First-principles data

At the PBEsol, from the optical spectrum level, Sc8N7 (Fm-3m) (wavelength: 555, thickness: 200) shows a free-carrier plasma frequency ωp of 2.92 eV.

According to r2SCAN, from the optical spectrum, Mg2CoH6 (P4_2/mnm) has a free-carrier plasma frequency ωp of 2.50 eV.

At the r2SCAN+rVV10, from the optical spectrum level, PrNdTe2 (R-3m) shows a free-carrier plasma frequency ωp of 5.70 eV.

At the r2SCAN, from the optical spectrum level, NaCaCu2O4 (I4/mmm) shows a free-carrier plasma frequency ωp of 4.03 eV.

At the r2SCAN, from the optical spectrum level, ZnAl (P6_3/mmc) shows a free-carrier plasma frequency ωp of 8.15 eV.

According to r2SCAN, from the optical spectrum, Y6SbS6 (R-3) has a free-carrier plasma frequency ωp of 3.77 eV.

According to r2SCAN, from the optical spectrum, Hf4V3C3Cl7F (P3m1) (wavelength: 555, thickness: 200) has a free-carrier plasma frequency ωp of 2.09 eV.

At the r2SCAN, from the optical spectrum level, Ca2MgPd2 (Immm) shows a free-carrier plasma frequency ωp of 5.12 eV.

At the r2SCAN, from the optical spectrum level, TaNbS4 (P-6m2) shows a free-carrier plasma frequency ωp of 2.95 eV.

According to r2SCAN+rVV10, from the optical spectrum, PtTe6 (R-3) has a free-carrier plasma frequency ωp of 5.64 eV.

At the r2SCAN, from the optical spectrum level, NbWO2Cl4 (Cm) shows a free-carrier plasma frequency ωp of 2.68 eV.

At the r2SCAN, from the optical spectrum level, Cu21OTe16 (Pm) shows a free-carrier plasma frequency ωp of 2.14 eV.